Calculated properties

Crystal & Case & Functional & Result \\
\hline
the gas-phase reaction Ru(C2H5)Cp(CO)2 + Si(O)(OSiH3)2 → Ru(OSi(OSiH3)2(CH2CH3))Cp(CO)2 & second reactant: a molecular model of a silanone, which is an Si=O; surface modeled: silica & ωB97X-D3(BJ) & TS entropy at 298 K and 1 bar relative to separated reactants (singlet pathway, step 2 of 2) -199.6 J/(mol K); ΔZPE‡ relative to separated reactants (singlet path, step 2 of 2) 2.8 kJ/mol \\
the gas-phase oxidative addition Ru(dmbd)(CO)2 + PH3 → RuH(dmbd)(PH2)(CO)2 & dmbd: 2,3-dimethylbutadiene & ωB97X-D3(BJ) & TS entropy at 298 K and 1 bar relative to separated reactants (singlet pathway, step 2 of 2) -163.6 J/(mol K); ΔZPE‡ relative to separated reactants (singlet path, step 2 of 2) 5.0 kJ/mol \\
gas-phase ligand exchange Ir(acac)(cod) + Al(CH3)3 → Ir(CH3)(cod) + Al(acac)(CH3)2 & acac: acetylacetonate, cod: 1,5-cyclooctadiene & ωB97X-D3(BJ) & TS entropy at 298 K and 1 bar relative to separated reactants (singlet pathway, step 1 of 2) -203.7 J/(mol K); ΔZPE‡ relative to separated reactants (singlet path, step 1 of 2) 5.6 kJ/mol \\